Computed values

At the DFT-HSE06 level, the (010) surface of ZrTiSiGe (space group Pm) (12.9 Å film) shows a vacuum work function of 3.68 eV. According to r²SCAN+D3(BJ), the CuGeP2 (110) surface (space group I-42d) (5.6 Å film) has a vacuum work function of 5.35 eV. According to mBEEF, the Mg4ZrAg5 (110) surface (space group P4/mmm) (6.8 Å film) has a vacuum work function of 3.99 eV. According to r²SCAN+SOC, the V5Se4 (101) surface (space group I4/m) (6.2 Å film) has a vacuum work function of 4.01 eV. According to DFT-r2SCAN, the HfPt7 (100) surface (space group I4/mmm) (9.9 Å film) has a vacuum work function of 5.17 eV. At the r²SCAN+rVV10 level, the Rh4Ni (101) surface (space group I4/m) (9.4 Å film) shows a vacuum work function of 4.65 eV. At the vdW-DF3-opt2 level, the Sc4Ir3Ag (11-20) surface (space group R-3m) (11.4 Å film) shows a vacuum work function of 4.13 eV. According to vdW-DF, the (110) surface of IrCoCuAl (space group F-43m) (4.1 Å film) has a vacuum work function of 4.57 eV. At the TPSS level, the MgZrIrIn (110) surface (space group F-43m) (9.3 Å film) shows a vacuum work function of 3.72 eV. At the DFT-r2SCAN level, a slab cut parallel to the (111) plane of TaH2 (about 10 Å thick, with O for the outermost H) shows a vacuum work function of 4.87 eV. At the DFT-r2SCAN level, a slab cut parallel to the (110) plane of TiRu2Si (about 15 Å thick, with Sn for the outermost Si) shows a vacuum work function of 4.29 eV. At the r²SCAN+SOC level, the YRuSn3 (100) surface (space group I4mm) (9.3 Å film) (remark: doubtful: the cells may differ in a second way, such as a distortion that only some of them made, so their differences needn't come from the stated change) shows a vacuum work function of 4.27 eV. At the DFT (LDA) level, the Ag3Sn (100) surface (space group Imm2) (9.4 Å film) shows a vacuum work function of 4.43 eV. At the vdW-DF3-opt1 level, the La3In2Ge (10-10) surface (space group P-3m1) (18.6 Å film) shows a vacuum work function of 3.29 eV. At the r²SCAN+SOC level, the (001) surface of TaVSi (space group Pnma) (15.7 Å film) shows a vacuum work function of 4.38 eV. According to DFT-PBEsol, a slab cut parallel to the (101) plane of Th2Ge (about 12 Å thick, with Ga for the outermost Ge) has a vacuum work function of 3.17 eV. According to BEEF-vdW, the LiYCu2P2 (10-10) surface (space group P-3m1) (6.8 Å film) has a vacuum work function of 4.66 eV. At the DFT-r2SCAN level, the (010) surface of V2Ru (space group Cmcm) (12.6 Å film) shows a vacuum work function of 4.62 eV. At the HISS+SOC level, the (11-20) surface of WN2 (space group P6422) (9.7 Å film) shows a vacuum work function of 5.65 eV. At the MS-PBEl level, an atomically thin sheet of V3Te2 (space group I4/mmm) (3 layers) shows a vacuum work function of 3.88 eV. At the DFT-r2SCAN level, the Sc4ZrRh5 (101) surface (space group P4/mmm) (12.4 Å film) shows a vacuum work function of 3.48 eV. According to DFT (LDA), an atomically thin sheet of MoReS3Te (space group Pm) (2 layers) (remark: doubtful) has a vacuum work function of 4.08 eV. According to HISS, the URuB4 (010) surface (space group Cmmm) (14.0 Å film) has a vacuum work function of 3.77 eV. At the r²SCAN+SOC level, the TaV4Mo5 (101) surface (space group P4/mmm) (9.0 Å film) shows a vacuum work function of 3.95 eV. According to DFT-PBEsol, a slab cut parallel to the (10-10) plane of Ti4Nb3Pt2 (about 8 Å thick (on the ordered crystal's own axes), with Pd for the outermost Pt) has a vacuum work function of 3.89 eV. According to DFT-r2SCAN, the (100) surface of SrMgSn (space group Pnma) (12.1 Å film) has a vacuum work function of 4.21 eV. According to DFT-PBEsol, the Ba2Pb (001) surface (space group Pnma) (5.3 Å film) has a vacuum work function of 1.87 eV. According to mBEEF, the Ta5Mo4 (110) surface (space group I4/mmm) (20.4 Å film) has a vacuum work function of 4.69 eV. At the DFT-PBEsol level, the (110) surface of CaY8 (space group I4/mmm) (7.5 Å film) shows a vacuum work function of 2.91 eV. According to MS-PBEl, an atomically thin sheet of WReS3Se (space group Cm) (1 layer) (remark: doubtful) has a vacuum work function of 3.89 eV. At the DFT-PBEsol level, the SrAu6Si (11-20) surface (space group R-3m) (10.1 Å film) shows a vacuum work function of 4.74 eV. At the DFT-PBEsol level, the Nb5Pt4Cu (110) surface (space group P4/mmm) (3.9 Å film) shows a vacuum work function of 4.33 eV.